Calculated properties

| Crystal | Symmetry | System | Method | Remark | Result |
|---|---|---|---|---|---|
| Na2H3CO4F | No. 11 | biaxial ε_∥ = -1%, (010) plane | r²SCAN | - | average electron effective mass 0.58 m₀ |
| BiCsO3 | No. 221 | - | LDA | doubtful | average DOS within approximately ±0.2 eV of the Fermi level 0.674 states/eV per atom |
| HgPbSeTe | No. 160 | - | GGA-PBE | doubtful | average DOS within approximately ±0.2 eV of the Fermi level 0.218 states/eV per atom |
| Cu3Ni | No. 221 | - | CHGNet 0.3.0 (machine-learned potential) | - | frequency of the lowest Γ-point optical mode (negative values denote imaginary frequencies) 133.4 1/cm |